compound  space group  theory  mean energy of the longitudinal polar phonons [meV]
tetragonal BaCuAsS4  I-4  r2SCAN+rVV10 and r2SCAN  19
rhombohedral YBi(BO3)2  R-3  r²SCAN  55
rhombohedral Cu3MoO3F3  R3  r²SCAN  33
monoclinic Na5ReO6  C2/m  r²SCAN  54
trigonal GeAsTe3  P-31m  r2SCAN+rVV10 and r2SCAN  15
cubic hafnium dioxide  Fm-3m  r²SCAN  79
GeSeS  P21/c  r2SCAN+rVV10 and r2SCAN  34
orthorhombic BaSrZnS3  Pnma  r2SCAN+rVV10 and r2SCAN  34